r²SCAN+rVV10 run on ZrSe2 (P-3m1, trigonal) finished: cell volume per atom = 25.7 Å³/atom
PBEsol run on β-Si3N4 (P63/m, hexagonal), -0.8% biaxial strain in the (0001) plane finished: static dielectric constant κ = 8.2; vs experiment: unstrained Si3N4 (β, P63/m): static permittivity 9.12 (at 10 GHz)
r²SCAN+rVV10 run on Sn4SSeTe6 (Pm), on the lattice of Mo4SSeTe6 (remark: doubtful: the cells may differ in a second way, such as a distortion that only some of them made, so their differences needn't come from the stated change) finished: mean density of states in a window of roughly ±0.4 eV centred on E_F = 0.539 states/eV per atom
PBEsol run on CsGaOTe (Pmm2) finished: cell volume per atom = 28.8 Å³/atom
LDA run on ordered In0.8Al0.2As (R3m, rhombohedral) finished: formation energy from the elements = -0.27 eV/atom
PBEsol run on SiC (R3m, rhombohedral) finished: a = 2.860 angstrom, unit-cell edge length c = 35.53 angstrom, ρ = 3.174 g/cc, average distance from each atom to its closest neighbor = 1.813 angstrom, d_min(Si–any atom) = 1.808 angstrom; vs experiment: SiC (α (6H), P63mc): density 3.2 g/cm³
LDA run on Ni2PdIrSi4 (Pm, monoclinic) finished: formation energy from the elements = -0.64 eV/atom
PBEsol run on Nb3Ta3C2N (P3, trigonal) finished: formation energy from the elements = -0.77 eV/atom
PBE run on ordered Ba0.5Sr0.5F2 (P4/mmm, tetragonal) (remark: without LO-TO splitting) finished: highest phonon wavenumber at q = 0 (without LO–TO splitting) = 325 cm⁻¹
PBE run on Sc2CS (P3m1) finished: ρ = 2.778 g/cc, average distance from each atom to its closest neighbor = 2.211 angstrom, a = 3.803 angstrom, unit-cell edge length c = 6.396 angstrom, average distance from the Sc site to its first coordination shell = 2.211 angstrom
LDA run on HfGeO4 (Cmmm, orthorhombic), -3% biaxial strain in the (001) plane finished: calculated min. direct gap = 1.741 eV
PBEsol run on Zr2TiN3 (C2/m) finished: cell volume per atom = 11.0 Å³/atom
Stillinger-Weber (force field) run on WS2, sheet (remark: without LO-TO splitting) finished: highest phonon wavenumber at q = 0 (without LO–TO splitting) = 486 cm⁻¹
PBE run on ordered W0.25Mo0.75S2 (Pmm2, orthorhombic) finished: m_h* (harmonic average over directions) = 0.733 m_0
PBE run on TiS2, nanosheet finished: average distance from each atom to its closest neighbor = 2.429 angstrom, geometric thickness (center to center of the outermost atoms) = 2.846 angstrom, a = 3.409 angstrom, mean distance d_avg of the 6 nearest atoms from the Ti site = 2.429 angstrom
PBE run on In6HgAg (P-6m2, hexagonal), -1.5% biaxial strain in the (0001) plane finished: mean density of states in a window of roughly ±0.2 eV centred on E_F = 0.418 states/eV per atom, E(ε) − E(0) = 2.383 meV atom⁻¹, direction-averaged in-plane stress σ_ip (positive for tension) = -0.860 GPa